Relaxed structures from a DFT study of the Ga vacancy at the Ga core of the 30° Shockley partial in GaSb (F-43m)

They can include metastable forms and reference structures, such as a clean host or a free molecule. Learned potentials proposed many of the starting structures, and made any amorphous part.

The defect in the perfect supercell (Ga287Sb288, charge -3), relaxed in r2SCAN:
575
Lattice="22.5373 -21.2484 0 22.5373 21.2484 0 0 0 17.3492" pbc="T T T"
Sb 22.53 -18.598 -0.001
Ga 25.032 -17.708 -0.001
Sb 17.526 -15.052 0
Sb 25.039 -15.052 0
Ga 20.029 -14.166 0
Ga 27.544 -14.161 -0.001
Sb 12.518 -11.506 0
Sb 20.032 -11.509 0
Sb 27.551 -11.507 0
Ga 15.022 -10.621 0
Ga 22.538 -10.624 0
Sb 15.023 -7.963 0
Sb 22.54 -7.968 0
Ga 10.011 -7.076 -0.001
Ga 17.529 -7.079 0
Ga 25.05 -7.088 -0.001
Sb 10.013 -4.42 -0.001
Sb 17.531 -4.423 0
Sb 25.054 -4.431 -0.001
Ga 4.994 -3.541 -0.001
Ga 12.518 -3.532 0
Ga 20.038 -3.54 0
Sb 5.001 -0.884 -0.001
Sb 12.52 -0.876 -0.001
Sb 20.038 -0.885 -0.001
Sb 27.559 -0.895 -0.001
Ga 7.505 0.008 0
Ga 15.026 0.013 0
Ga 22.546 -0.002 0
Ga 45.054 -0.009 -0.001
Sb 30.056 2.647 -0.001
Sb 37.559 2.649 0
Sb 7.512 2.663 -0.001
Sb 15.026 2.667 -0.002
Sb 22.541 2.655 -0.001
Ga 25.047 3.539 -0.001
Ga 32.56 3.538 -0.001
Ga 40.059 3.537 -0.002
Ga 10.016 3.561 -0.001
Ga 17.531 3.557 -0.001
Sb 25.042 6.196 -0.001
Sb 32.553 6.197 0
Ga 20.028 7.096 0
Ga 27.546 7.082 0
Ga 35.056 7.084 0
Sb 27.542 9.74 -0.001
Ga 22.52 10.625 -0.001
Ga 30.045 10.628 0
Ga 15.031 10.769 0.007
Sb 30.045 13.285 -0.001
Ga 17.388 14.108 0.006
Ga 25.022 14.162 -0.001
Sb 33.833 -7.946 2.133
Ga 36.39 -7.143 2.055
Sb 36.297 -4.463 2.13
Ga 31.338 -3.567 2.14
Ga 38.794 -3.576 2.141
Sb 16.266 9.755 2.147
Ga 11.294 10.652 2.14
Sb 18.758 13.284 2.146
Ga 21.275 -17.713 2.167
Sb 21.281 -15.054 2.168
Sb 28.802 -15.044 2.167
Ga 16.273 -14.165 2.168
Ga 23.785 -14.166 2.168
Sb 16.274 -11.508 2.169
Sb 23.79 -11.51 2.169
Sb 31.319 -11.495 2.161
Ga 11.265 -10.62 2.168
Ga 18.779 -10.623 2.169
Ga 26.297 -10.625 2.167
Sb 11.266 -7.963 2.168
Sb 18.781 -7.966 2.169
Sb 26.303 -7.969 2.168
Ga 13.77 -7.076 2.168
Ga 21.288 -7.084 2.169
Ga 28.819 -7.094 2.155
Sb 6.254 -4.423 2.167
Sb 13.772 -4.42 2.168
Sb 21.291 -4.427 2.168
Sb 28.818 -4.435 2.166
Ga 8.757 -3.534 2.168
Ga 16.278 -3.535 2.168
Ga 23.801 -3.547 2.167
Sb 1.242 -0.89 2.166
Sb 8.762 -0.878 2.168
Sb 16.279 -0.879 2.168
Sb 23.798 -0.89 2.168
Sb 31.315 -0.902 2.165
Sb 38.804 -0.908 2.16
Ga 3.744 0 2.168
Ga 11.266 0.013 2.168
Ga 18.786 0.005 2.168
Ga 26.307 -0.009 2.166
Ga 33.822 -0.016 2.154
Ga 41.301 -0.014 2.164
Sb 33.807 2.647 2.168
Sb 41.311 2.647 2.167
Sb 3.753 2.657 2.168
Sb 11.27 2.667 2.167
Sb 18.783 2.659 2.167
Sb 26.3 2.65 2.168
Ga 6.257 3.55 2.167
Ga 21.289 3.544 2.168
Ga 28.806 3.536 2.167
Ga 36.309 3.537 2.167
Ga 13.775 3.561 2.167
Sb 13.775 6.213 2.162
Sb 21.284 6.199 2.166
Sb 28.799 6.194 2.168
Sb 36.307 6.197 2.169
Ga 8.77 7.101 2.164
Ga 16.279 7.108 2.166
Ga 23.788 7.083 2.169
Ga 31.302 7.084 2.168
Sb 23.785 9.739 2.166
Sb 31.299 9.742 2.168
Ga 18.769 10.632 2.171
Ga 26.287 10.625 2.168
Sb 26.287 13.282 2.166
Ga 21.259 14.155 2.166
Ga 28.789 14.169 2.168
Sb 21.268 16.814 2.16
Ga 23.768 17.7 2.166
Sb 22.531 -18.597 4.336
Ga 25.035 -17.707 4.337
Sb 17.524 -15.054 4.337
Sb 25.041 -15.05 4.337
Ga 20.028 -14.168 4.337
Ga 27.547 -14.16 4.336
Sb 12.517 -11.507 4.337
Sb 20.031 -11.51 4.338
Sb 27.554 -11.505 4.336
Ga 15.021 -10.621 4.337
Ga 22.537 -10.625 4.338
Ga 30.065 -10.621 4.33
Sb 15.022 -7.964 4.337
Sb 22.54 -7.969 4.338
Sb 30.068 -7.966 4.333
Ga 10.012 -7.076 4.336
Ga 17.528 -7.08 4.337
Ga 25.05 -7.088 4.336
Ga 32.589 -7.1 4.311
Sb 10.014 -4.42 4.337
Sb 17.531 -4.423 4.337
Sb 25.053 -4.431 4.337
Sb 32.568 -4.438 4.33
Sb 40.052 -4.439 4.325
Ga 27.565 -3.553 4.333
Ga 35.084 -3.57 4.309
Ga 4.997 -3.54 4.337
Ga 12.518 -3.532 4.337
Ga 20.038 -3.541 4.337
Sb 5.003 -0.883 4.336
Sb 12.521 -0.877 4.337
Sb 20.038 -0.886 4.336
Sb 27.557 -0.894 4.337
Sb 35.059 -0.904 4.332
Sb 42.559 -0.896 4.334
Ga 7.507 0.008 4.337
Ga 15.027 0.011 4.337
Ga 22.546 -0.003 4.337
Ga 30.067 -0.014 4.333
Ga 37.561 -0.017 4.33
Ga 45.06 -0.008 4.336
Sb 30.055 2.647 4.337
Sb 37.558 2.646 4.336
Sb 7.513 2.663 4.336
Sb 15.027 2.664 4.336
Sb 22.542 2.653 4.336
Ga 17.534 3.55 4.337
Ga 25.048 3.537 4.336
Ga 32.56 3.536 4.336
Ga 40.059 3.534 4.336
Ga 10.018 3.556 4.336
Sb 10.023 6.21 4.335
Sb 17.53 6.202 4.334
Sb 25.044 6.194 4.336
Sb 32.552 6.196 4.338
Ga 12.53 7.103 4.334
Ga 20.035 7.086 4.338
Ga 27.547 7.082 4.337
Ga 35.055 7.083 4.337
Sb 20.032 9.739 4.334
Sb 27.544 9.739 4.336
Sb 12.527 9.754 4.326
Ga 15.04 10.634 4.33
Ga 22.533 10.623 4.338
Ga 30.046 10.628 4.336
Sb 15.016 13.285 4.314
Sb 22.53 13.279 4.333
Sb 30.047 13.285 4.336
Ga 17.523 14.147 4.329
Ga 25.031 14.163 4.337
Sb 25.032 16.82 4.335
Ga 20.014 17.691 4.333
Ga 21.277 -17.712 6.505
Sb 21.282 -15.054 6.506
Sb 28.802 -15.044 6.506
Ga 16.272 -14.167 6.505
Ga 23.787 -14.165 6.506
Sb 16.273 -11.509 6.506
Sb 23.792 -11.509 6.506
Sb 31.313 -11.5 6.506
Ga 11.265 -10.619 6.505
Ga 18.778 -10.624 6.506
Ga 26.301 -10.624 6.506
Sb 11.265 -7.962 6.505
Sb 18.78 -7.967 6.506
Sb 26.304 -7.968 6.506
Sb 33.816 -7.964 6.507
Ga 13.77 -7.076 6.506
Ga 21.287 -7.084 6.506
Ga 28.819 -7.092 6.507
Ga 36.333 -7.1 6.506
Sb 6.255 -4.422 6.505
Sb 13.772 -4.42 6.506
Sb 21.291 -4.428 6.506
Sb 28.813 -4.433 6.506
Sb 36.307 -4.439 6.506
Ga 31.328 -3.56 6.506
Ga 38.813 -3.564 6.506
Ga 8.758 -3.534 6.505
Ga 16.278 -3.536 6.506
Ga 23.801 -3.547 6.506
Sb 1.244 -0.889 6.505
Sb 8.763 -0.878 6.506
Sb 16.279 -0.881 6.506
Sb 23.797 -0.89 6.506
Sb 31.311 -0.898 6.506
Sb 38.806 -0.9 6.506
Ga 3.746 0 6.506
Ga 11.268 0.012 6.506
Ga 18.787 0.002 6.506
Ga 26.306 -0.008 6.506
Ga 33.819 -0.018 6.506
Ga 41.307 -0.013 6.505
Sb 26.299 2.65 6.506
Sb 33.806 2.645 6.505
Sb 41.311 2.648 6.506
Sb 3.754 2.658 6.506
Sb 11.271 2.666 6.506
Sb 18.785 2.656 6.505
Ga 6.258 3.549 6.506
Ga 21.291 3.541 6.506
Ga 28.805 3.535 6.506
Ga 36.309 3.533 6.505
Ga 13.777 3.557 6.506
Sb 13.776 6.209 6.506
Sb 21.289 6.195 6.505
Sb 28.799 6.195 6.506
Sb 36.306 6.194 6.505
Ga 8.772 7.095 6.506
Ga 16.284 7.092 6.506
Ga 23.792 7.081 6.505
Ga 31.302 7.085 6.505
Sb 16.277 9.742 6.506
Sb 23.79 9.737 6.505
Sb 31.299 9.743 6.505
Ga 11.289 10.63 6.506
Ga 18.782 10.623 6.506
Ga 26.291 10.624 6.505
Sb 18.776 13.278 6.505
Sb 26.291 13.281 6.505
Ga 21.277 14.157 6.505
Ga 28.792 14.169 6.505
Sb 21.274 16.816 6.505
Ga 23.774 17.701 6.505
Sb 22.531 -18.597 8.675
Ga 25.034 -17.707 8.675
Sb 17.524 -15.054 8.674
Sb 25.041 -15.05 8.675
Ga 20.028 -14.168 8.674
Ga 27.547 -14.16 8.676
Sb 12.517 -11.507 8.674
Sb 20.031 -11.51 8.674
Sb 27.554 -11.505 8.676
Ga 15.021 -10.621 8.674
Ga 22.537 -10.625 8.674
Ga 30.065 -10.621 8.682
Sb 15.022 -7.964 8.674
Sb 22.541 -7.968 8.674
Sb 30.068 -7.965 8.68
Ga 10.012 -7.076 8.675
Ga 17.528 -7.08 8.674
Ga 25.051 -7.088 8.676
Ga 32.59 -7.1 8.703
Sb 10.014 -4.42 8.675
Sb 17.53 -4.423 8.675
Sb 25.053 -4.431 8.675
Sb 32.568 -4.438 8.682
Sb 40.052 -4.439 8.686
Ga 27.566 -3.553 8.68
Ga 35.085 -3.571 8.702
Ga 4.997 -3.54 8.674
Ga 12.518 -3.532 8.675
Ga 20.038 -3.541 8.675
Sb 5.003 -0.883 8.675
Sb 12.521 -0.877 8.675
Sb 20.038 -0.886 8.675
Sb 27.557 -0.894 8.675
Sb 35.059 -0.904 8.68
Sb 42.56 -0.896 8.677
Ga 7.507 0.008 8.675
Ga 15.027 0.011 8.675
Ga 22.546 -0.003 8.675
Ga 30.067 -0.013 8.679
Ga 37.561 -0.017 8.681
Ga 45.06 -0.008 8.675
Sb 30.055 2.648 8.675
Sb 37.558 2.646 8.675
Sb 7.513 2.663 8.675
Sb 15.027 2.665 8.676
Sb 22.542 2.653 8.675
Ga 17.534 3.549 8.674
Ga 25.048 3.538 8.675
Ga 32.559 3.537 8.675
Ga 40.059 3.534 8.675
Ga 10.018 3.557 8.675
Sb 10.023 6.21 8.677
Sb 17.53 6.201 8.678
Sb 25.044 6.194 8.675
Sb 32.552 6.196 8.673
Ga 12.53 7.104 8.679
Ga 20.035 7.086 8.673
Ga 27.547 7.082 8.674
Ga 35.055 7.084 8.674
Sb 20.032 9.738 8.678
Sb 27.544 9.739 8.675
Sb 12.527 9.754 8.687
Ga 15.04 10.634 8.682
Ga 22.533 10.623 8.673
Ga 30.046 10.628 8.674
Sb 15.016 13.285 8.699
Sb 22.531 13.279 8.678
Sb 30.047 13.285 8.675
Ga 17.523 14.147 8.681
Ga 25.031 14.162 8.674
Sb 25.033 16.82 8.675
Ga 20.014 17.691 8.678
Ga 21.275 -17.713 10.844
Sb 21.281 -15.054 10.843
Sb 28.802 -15.044 10.844
Ga 16.273 -14.165 10.843
Ga 23.785 -14.166 10.843
Sb 16.274 -11.507 10.842
Sb 23.79 -11.51 10.842
Ga 11.265 -10.62 10.843
Ga 18.779 -10.623 10.843
Ga 26.298 -10.624 10.845
Sb 11.266 -7.963 10.843
Sb 18.781 -7.966 10.843
Sb 26.304 -7.968 10.844
Ga 13.77 -7.076 10.843
Ga 21.288 -7.084 10.843
Sb 6.254 -4.423 10.844
Sb 13.772 -4.42 10.843
Sb 21.291 -4.427 10.843
Sb 28.819 -4.434 10.847
Ga 8.757 -3.534 10.843
Ga 16.278 -3.535 10.843
Ga 23.801 -3.547 10.844
Sb 1.243 -0.89 10.844
Sb 8.762 -0.878 10.844
Sb 16.279 -0.879 10.844
Sb 23.798 -0.89 10.844
Sb 31.315 -0.902 10.847
Ga 3.744 0 10.843
Ga 11.266 0.013 10.843
Ga 18.786 0.005 10.844
Ga 26.307 -0.008 10.845
Ga 41.301 -0.015 10.847
Sb 33.807 2.648 10.843
Sb 41.311 2.647 10.844
Sb 3.753 2.657 10.844
Sb 11.27 2.667 10.845
Sb 18.783 2.659 10.845
Sb 26.3 2.65 10.844
Ga 21.289 3.544 10.844
Ga 28.806 3.536 10.844
Ga 36.309 3.538 10.844
Ga 6.257 3.55 10.844
Ga 13.775 3.562 10.844
Sb 21.284 6.199 10.846
Sb 28.799 6.195 10.843
Sb 36.307 6.197 10.842
Ga 8.771 7.102 10.848
Ga 16.28 7.108 10.844
Ga 23.788 7.083 10.842
Ga 31.302 7.084 10.843
Sb 23.785 9.739 10.845
Sb 31.299 9.742 10.843
Ga 18.769 10.632 10.84
Ga 26.287 10.625 10.843
Sb 26.287 13.282 10.844
Ga 21.259 14.155 10.844
Ga 28.789 14.169 10.843
Ga 23.769 17.7 10.844
Sb 31.319 -11.495 10.852
Ga 33.831 -10.596 10.872
Sb 33.834 -7.946 10.882
Ga 28.82 -7.094 10.858
Sb 36.297 -4.462 10.882
Ga 31.339 -3.566 10.873
Ga 38.794 -3.576 10.871
Sb 38.804 -0.908 10.851
Ga 33.821 -0.015 10.856
Sb 13.775 6.213 10.851
Sb 16.266 9.755 10.865
Sb 18.759 13.284 10.865
Sb 21.269 16.814 10.85
Ga 36.392 -7.142 10.959
Sb 22.529 -18.598 13.012
Ga 25.032 -17.708 13.012
Sb 17.526 -15.052 13.011
Sb 25.04 -15.052 13.011
Ga 20.029 -14.166 13.012
Ga 27.544 -14.161 13.013
Sb 12.518 -11.506 13.011
Sb 20.032 -11.509 13.011
Sb 27.551 -11.507 13.012
Ga 15.022 -10.62 13.011
Ga 22.538 -10.624 13.012
Ga 30.058 -10.614 13.023
Sb 15.023 -7.963 13.012
Sb 22.54 -7.968 13.011
Sb 30.084 -7.963 13.018
Ga 10.011 -7.076 13.012
Ga 17.529 -7.079 13.012
Ga 25.05 -7.088 13.013
Sb 32.601 -4.46 13.021
Sb 40.033 -4.461 13.043
Sb 10.013 -4.42 13.012
Sb 17.531 -4.423 13.012
Sb 25.054 -4.43 13.012
Ga 27.567 -3.555 13.017
Ga 4.994 -3.54 13.012
Ga 12.518 -3.532 13.012
Ga 20.038 -3.54 13.012
Sb 5.002 -0.883 13.012
Sb 12.52 -0.876 13.012
Sb 20.038 -0.885 13.012
Sb 27.559 -0.895 13.012
Sb 35.062 -0.916 13.016
Sb 42.555 -0.901 13.015
Ga 7.505 0.009 13.012
Ga 15.026 0.013 13.012
Ga 22.546 -0.002 13.012
Ga 30.069 -0.013 13.017
Ga 37.554 -0.011 13.022
Ga 45.054 -0.01 13.012
Sb 30.056 2.648 13.012
Sb 37.559 2.65 13.011
Sb 7.512 2.664 13.013
Sb 15.026 2.667 13.013
Sb 22.541 2.655 13.012
Ga 25.047 3.539 13.012
Ga 32.559 3.538 13.012
Ga 40.059 3.538 13.012
Ga 10.016 3.562 13.013
Ga 17.531 3.558 13.012
Sb 10.025 6.214 13.015
Sb 17.524 6.21 13.016
Sb 25.042 6.196 13.012
Sb 32.553 6.197 13.011
Ga 12.526 7.133 13.015
Ga 20.028 7.096 13.012
Ga 27.545 7.082 13.011
Ga 35.056 7.084 13.011
Sb 20.017 9.748 13.018
Sb 27.542 9.74 13.012
Sb 12.541 9.778 13.043
Ga 22.52 10.625 13.011
Ga 30.045 10.628 13.011
Ga 15.031 10.771 13.005
Sb 22.521 13.281 13.016
Sb 30.045 13.285 13.012
Ga 17.389 14.108 13.005
Ga 25.022 14.162 13.012
Sb 25.029 16.82 13.013
Ga 19.984 17.683 13.015
Ga 32.625 -7.14 13.134
Ga 35.133 -3.586 13.131
Sb 14.865 13.389 13.293
Ga 21.274 -17.71 15.18
Sb 21.283 -15.052 15.18
Sb 28.8 -15.045 15.18
Ga 16.274 -14.165 15.18
Ga 23.786 -14.165 15.18
Sb 16.275 -11.507 15.18
Sb 23.79 -11.509 15.18
Sb 31.327 -11.492 15.181
Ga 11.265 -10.62 15.18
Ga 18.78 -10.622 15.18
Ga 26.297 -10.624 15.18
Ga 33.8 -10.481 15.181
Sb 11.266 -7.962 15.18
Sb 18.781 -7.966 15.18
Sb 26.302 -7.968 15.181
Sb 34.123 -7.862 15.183
Ga 13.77 -7.076 15.18
Ga 21.288 -7.083 15.18
Ga 28.817 -7.098 15.181
Sb 36.311 -4.76 15.179
Sb 6.253 -4.423 15.18
Sb 13.772 -4.42 15.18
Sb 21.291 -4.427 15.18
Sb 28.823 -4.436 15.181
Ga 31.347 -3.573 15.181
Ga 38.673 -3.585 15.18
Ga 8.756 -3.534 15.18
Ga 16.278 -3.534 15.18
Ga 23.8 -3.547 15.181
Sb 1.24 -0.892 15.18
Sb 8.761 -0.878 15.18
Sb 16.279 -0.879 15.18
Sb 23.798 -0.889 15.18
Sb 31.319 -0.906 15.18
Sb 38.803 -0.916 15.18
Ga 3.741 -0.001 15.18
Ga 11.265 0.014 15.18
Ga 18.785 0.007 15.18
Ga 26.307 -0.008 15.18
Ga 33.825 -0.011 15.18
Ga 41.292 -0.013 15.18
Sb 41.312 2.649 15.18
Sb 3.751 2.655 15.18
Sb 11.27 2.668 15.18
Sb 18.782 2.661 15.18
Sb 26.3 2.651 15.18
Sb 33.807 2.65 15.18
Ga 6.254 3.55 15.18
Ga 21.288 3.547 15.18
Ga 28.806 3.537 15.18
Ga 36.309 3.539 15.18
Ga 13.774 3.568 15.18
Sb 13.774 6.218 15.181
Sb 21.282 6.201 15.18
Sb 28.799 6.196 15.18
Sb 36.308 6.198 15.18
Ga 8.767 7.108 15.181
Ga 16.274 7.131 15.18
Ga 23.786 7.085 15.18
Ga 31.302 7.084 15.18
Sb 23.782 9.741 15.18
Sb 31.299 9.742 15.18
Sb 16.241 9.775 15.18
Ga 18.743 10.649 15.18
Ga 26.284 10.625 15.18
Sb 18.731 13.3 15.18
Sb 26.285 13.282 15.18
Ga 21.235 14.151 15.18
Ga 28.787 14.168 15.18
Sb 21.263 16.812 15.18
Ga 23.762 17.698 15.18
Sb 14.864 13.387 17.071
Ga 32.622 -7.14 17.231
Ga 35.133 -3.589 17.229
Ga 30.058 -10.615 17.339
Sb 30.082 -7.964 17.344
Sb 32.6 -4.461 17.341
Sb 40.032 -4.461 17.318
Ga 27.567 -3.555 17.344
Sb 35.062 -0.918 17.343
Sb 42.555 -0.9 17.345
Ga 30.069 -0.014 17.344
Ga 37.554 -0.012 17.338
Sb 10.024 6.213 17.346
Sb 17.524 6.21 17.344
Ga 12.525 7.132 17.346
Sb 20.017 9.748 17.343
Sb 12.54 9.776 17.319
Sb 22.521 13.281 17.344
Sb 25.029 16.82 17.347
Ga 19.983 17.684 17.344
